Calculated properties

C4 Hf1 Nb1 Ta2 (R3m, no. 160), in the HfTa$_{2}$VC$_{4}$ lattice; DFT (PBEsol); mean NN distance 2.196 Å; mean bond length between the Nb site and its 6 nearest neighbours 2.197 Å
Sr2CuTeO6 (I4/mmm), on the lattice of Ba2CuTeO6; DFT (PBEsol); mean NN distance 2.136 Å; mean bond length between the Sr site and its 12 nearest neighbours 2.868 Å
HfSnO4 (P-4m2), on the lattice of HfTiO4; DFT (PBEsol); mean NN distance 2.011 Å; mean bond length between the Sn site and its 4 nearest neighbours 2.016 Å
C3 Ge1 Si4 (Cm, no. 8), under uniaxial strain of +1.5% in the [010] direction, other dimensions fixed; DFT (PBE); mean NN distance 1.978 Å; min. Si–1NN distance 1.909 Å; distance from Si to its farthest first-shell neighbor 2.127 Å
P2 Se1 Te2, two-dimensional crystal; DFT (PBEsol); mean NN distance 2.685 Å; out-of-plane distance between the outermost atoms 6.258 Å; cell parameter a 3.780 Å; mean bond length between the P site and its 6 nearest neighbours 2.685 Å
F6 K3 Sc1 (Fm-3m, no. 225), in the K$_{3}$GaF$_{6}$ lattice; DFT (PBEsol); mean NN distance 2.246 Å; mean bond length between the Sc site and its 6 nearest neighbours 1.983 Å
MoCo2Si (Fm-3m), on the lattice of CrCo2Si; DFT (PBEsol); mean NN distance 2.416 Å; mean bond length between the Mo site and its 8 nearest neighbours 2.416 Å
Nb3 S6 Se2 Sn1, two-dimensional crystal, isotropic in-plane strain of +6%; DFT (PBEsol); mean NN distance 2.526 Å; out-of-plane distance between the outermost atoms 3.137 Å; min. Nb–1NN distance 2.473 Å; distance from Nb to its farthest first-shell neighbor 2.680 Å
CsCl-type MgPd (Pm-3m), +3% uniaxial strain along [001], other dimensions held; r2SCAN meta-GGA; mean NN distance 2.760 Å; min. Pd–1NN distance 2.760 Å; distance from Pd to its farthest first-shell neighbor 2.760 Å
Ba1 O6 Sr1 Zr2 (Pm, no. 6), in the BaSrTi$_{2}$O$_{6}$ lattice; DFT (PBEsol); mean NN distance 2.106 Å; mean bond length between the Zr site and its 6 nearest neighbours 1.980 Å
Al1 Ga4 N5 (R3m, no. 160), [1-100], [0001] shear strain component = +1.12%; DFT (PBEsol); mean NN distance 1.927 Å; min. Al–1NN distance 1.889 Å; distance from Al to its farthest first-shell neighbor 1.922 Å
KLaTi2O6 (I-42m), +3% biaxial strain in the (001) plane, other dimensions held; DFT (PBEsol); mean NN distance 2.111 Å; min. La–1NN distance 2.535 Å; distance from La to its farthest first-shell neighbor 3.055 Å